First-principles data

ordered CdSi0.5Ge0.5P0.5As1.5 (space group No. 1) by PBEsol → volume 24 Å³ per atom
Sb2SO6 (space group C2/c), -2.25% biaxial strain in the (010) plane by PET-MAD-S 1.6 (machine-learned potential) → volume 14 Å³ per atom
SnCaSr2O (space group No. 123) by vdW-DF2 → volume 27 Å³ per atom
ordered NiS0.5Te0.5 (space group No. 115) by PET-OMat-S (machine-learned potential) → volume 19 Å³ per atom
AuAsO4 (space group No. 82) by LDA → volume 13 Å³ per atom
KTl2InF4 (space group Pm) by PBEsol → volume 20 Å³ per atom
In3ScSe6 (space group No. 160) by r2SCAN+D3(BJ) → volume 25 Å³ per atom
BaKSb (space group No. 194) by mBEEF → volume 39 Å³ per atom
Al2InN3 (space group No. 119), +3% uniaxial strain along [110] by r2SCAN → volume 12 Å³ per atom
Pt2TaScCa (space group No. 119) by r2SCAN → volume 22 Å³ per atom
InWTi2 (space group No. 123), +2% uniaxial strain along [110] by TM → volume 17 Å³ per atom
PtTa5 (space group No. 12) by MS-PBEl → volume 17 Å³ per atom
Sc3P2Se (space group No. 71) by OFR2 → volume 19 Å³ per atom
TiGeP2O (space group Cc) by HSE06 → volume 21 Å³ per atom
Y6C3SeS2 (space group C2/m) by rev-vdW-DF2 → volume 19 Å³ per atom
Lu3N2 (space group R-3m) by HISS → volume 17 Å³ per atom